Calculated properties

compound  case  method  remark  result
m-HfO$_{2}$ (011) slab in vacuum (P21/c, 8 cation layers)  with 1 adsorbed HF per face in a 37 Å² surface unit cell  one-shot HSE06 on r2SCAN+rVV10 orbitals and geometries  not checked against measurements; sensitive to the arrangement of H; the k-mesh can miss a band edge  electron affinity from the bulk CBM, averaged over both surfaces 2.60 eV
Pca2_1 ZrO$_{2}$ (001) slab in vacuum (6 cation layers)  polarization axis c, -1.5% applied biaxial strain, 1 OH⁻ bound to the positively poled surface and as many H⁺ to the negatively poled one per 26 Å² cell  one-shot HSE06 on r2SCAN+rVV10 orbitals and geometries  not checked against measurements; sensitive to the arrangement of H; the k-mesh can miss a band edge  bulk-based EA of the positively polarized surface 1.87 eV; E$_{vac}$ − E$_{CBM}$(bulk) at the negative polar face 2.33 eV
m-Hf$_{0.5}$Zr$_{0.5}$O$_{2}$ (100) slab in vacuum (P21/c, 6 cation layers)  ordered in alternate Hf and Zr planes, both in-plane lattice constants strained by +1.5%, zero adsorbate coverage  r2SCAN+rVV10  not checked against measurements; the k-mesh can miss a band edge  electron affinity from the bulk CBM, averaged over both surfaces 3.67 eV